First-principles data

r2SCAN meta-GGA predicts that palladium at the Σ5 (310)[001] symmetric tilt grain boundary in fcc iridium (lowest-energy site, one solute atom per 0.94 nm²) has a shortest Pd-Ir distance from the solute of 2.75 Å, a Bader charge of the Pd solute of 0.09 e and a Voronoi volume of the Pd solute of 17.2 Å³.